## MoAl12 in #204
rev-vdW-DF2 results
maximum phonon frequency without non-analytical term correction (NAC): 356 cm⁻¹
zero-point vibrational energy (ZPVE): 0.041 eV atom⁻¹
molar vibrational entropy at 298 K (per mole of formula units): 338.6 J/(mol K)

## RuBr3 in P63/mcm
rev-vdW-DF2 results
remark: has imaginary modes; open d shells are described poorly without a U
maximum phonon frequency without non-analytical term correction (NAC): 251 cm⁻¹
zero-point vibrational energy (ZPVE): 0.027 eV atom⁻¹
molar vibrational entropy at 298 K (per mole of formula units): 154.3 J/(mol K)

## MnP-type WP in Pnma
rev-vdW-DF2 results
maximum phonon frequency without non-analytical term correction (NAC): 412 cm⁻¹
zero-point vibrational energy (ZPVE): 0.045 eV atom⁻¹
molar vibrational entropy at 298 K (per mole of formula units): 52.2 J/(mol K)

## vanadium(V) chloride (VCl5) in #2
rev-vdW-DF2 results
remark: has imaginary modes
maximum phonon frequency without non-analytical term correction (NAC): 432 cm⁻¹
zero-point vibrational energy (ZPVE): 0.035 eV atom⁻¹
molar vibrational entropy at 298 K (per mole of formula units): 206.2 J/(mol K)

## Rh2Al5 in #194
rev-vdW-DF2 results
maximum phonon frequency without non-analytical term correction (NAC): 436 cm⁻¹
zero-point vibrational energy (ZPVE): 0.043 eV atom⁻¹
molar vibrational entropy at 298 K (per mole of formula units): 184.1 J/(mol K)

## B33 ZrAl
rev-vdW-DF2 results
maximum phonon frequency without non-analytical term correction (NAC): 381 cm⁻¹
zero-point vibrational energy (ZPVE): 0.038 eV atom⁻¹
molar vibrational entropy at 298 K (per mole of formula units): 58.4 J/(mol K)

## V8C7 in P4332
rev-vdW-DF2 results
maximum phonon frequency without non-analytical term correction (NAC): 797 cm⁻¹
zero-point vibrational energy (ZPVE): 0.084 eV atom⁻¹
molar vibrational entropy at 298 K (per mole of formula units): 197.8 J/(mol K)

## NbBr5 in Pnma
rev-vdW-DF2 results
maximum phonon frequency without non-analytical term correction (NAC): 296 cm⁻¹
zero-point vibrational energy (ZPVE): 0.022 eV atom⁻¹
molar vibrational entropy at 298 K (per mole of formula units): 272.5 J/(mol K)

## WOF3 in #19
rev-vdW-DF2 results
remark: open d shells are described poorly without a U
maximum phonon frequency without non-analytical term correction (NAC): 771 cm⁻¹
zero-point vibrational energy (ZPVE): 0.059 eV atom⁻¹
molar vibrational entropy at 298 K (per mole of formula units): 114.5 J/(mol K)

## AlB2-type titanium diboride in #191
rev-vdW-DF2 results
maximum phonon frequency without non-analytical term correction (NAC): 896 cm⁻¹
zero-point vibrational energy (ZPVE): 0.102 eV atom⁻¹
molar vibrational entropy at 298 K (per mole of formula units): 28.1 J/(mol K)

## TiF4 in Pnma
rev-vdW-DF2 results
remark: has imaginary modes
maximum phonon frequency without non-analytical term correction (NAC): 805 cm⁻¹
zero-point vibrational energy (ZPVE): 0.056 eV atom⁻¹
molar vibrational entropy at 298 K (per mole of formula units): 128.3 J/(mol K)